Computed values

| Formula | Symmetry | Method | Result | lab value |
|---|---|---|---|---|
| MgCd2ZnTe4 | I-4 | r2SCAN+rVV10 | calculated density 5.26 g/cm³; formation energy with respect to competing phases 8 meV/atom; atomisation energy per atom 2.66 eV per atom | - |
| GdSnTe | P4/nmm | r2SCAN+rVV10 | calculated density 7.88 g/cm³; formation energy with respect to competing phases 9 meV/atom; atomisation energy per atom 4.55 eV per atom; density of states at the Fermi level 0.47 per eV per atom | - |
| Ni2Si3 | P63/mmc | r2SCAN | calculated density 5.22 g/cm³; formation energy with respect to competing phases 15 meV/atom; atomisation energy per atom 5.05 eV per atom; density of states at the Fermi level 0.27 per eV per atom | - |
| SrPdPb | Pnma | r2SCAN | calculated density 8.52 g/cm³; formation energy with respect to competing phases -21 meV/atom; atomisation energy per atom 3.58 eV per atom; density of states at the Fermi level 0.45 per eV per atom | - |
| wurtzite GaN | P63mc | PBEsol | calculated density 6.11 g/cm³; formation energy with respect to competing phases -582 meV/atom | density = 6.15 g/cm³ (wurtzite, 300 K) |
| CaPb3Se4 | Cmmm | r2SCAN+rVV10 | calculated density 7.17 g/cm³; formation energy with respect to competing phases 15 meV/atom; atomisation energy per atom 3.86 eV per atom | - |
| Hf2AgN | P63/mmc | HSE06 | calculated density 12.25 g/cm³; formation energy with respect to competing phases 102 meV/atom | - |
| In6Se3S2 | R-3m | r2SCAN+rVV10 | calculated density 5.94 g/cm³; formation energy with respect to competing phases 82 meV/atom; atomisation energy per atom 3.27 eV per atom; density of states at the Fermi level 0.19 per eV per atom | - |